Simulation summary

Ru5ZnAl7 (P-1), (310) surface by r2SCAN -> surface formation energy 1.91 J/m^2
tetragonal MgCd₂ZnTe₄ (I-4), (103)-oriented surface by r2SCAN -> surface formation energy 0.44 J/m^2